Calculated properties

We ran DD-RSH-CAM on As on O's site in YAG (Y3Al5O12) (space group Ia-3d) (remark: the host's gap may be too wide; this method missed its lab check) and found that its (3+/+) level relative to the valence band maximum is 4.21 eV, its (3+/+) level's depth below the conduction band minimum is 3.88 eV, its (+/0) level relative to the valence band maximum is 4.82 eV, its (+/0) level's depth below the conduction band minimum is 3.27 eV, its (0/-) level relative to the valence band maximum is 5.09 eV and its (0/-) level's depth below the conduction band minimum is 3.00 eV.

We ran rev-vdW-DF2 on substitutional Cr on the Mo site in freestanding MoSi2N4 monolayer (remark: such values missed their lab check) and found that its (0/-) level relative to the valence band maximum is 1.90 eV, its (0/-) level's depth below the conduction band minimum is -0.14 eV and its ε(0/-1) vs. vacuum is -3.68 eV.

We ran hybrid DFT (HSE06) on B on Si's site next to a vacancy of C in 4H-SiC (space group P63mc) (on the hexagonal site of C and the quasi-cubic site of Si, net spin 0 μB at charge +1 and 1 μB at charge 0, in a metastable form at charge +1) and found that its (+/0) level relative to the valence band maximum is 2.11 eV and its (+/0) level's depth below the conduction band minimum is 1.03 eV.

We ran r2SCAN with HSE06 band edges on zinc-site antimony in ZnSe (remark: a charge may not be stable; the host's gap may be too narrow) and found that its (0/-) level relative to the valence band maximum is 2.41 eV and its (0/-) level's depth below the conduction band minimum is 0.01 eV. In experiments on ZnSe (F-43m), the defect level above the valence band is 1.3 eV (for Sb, acceptor).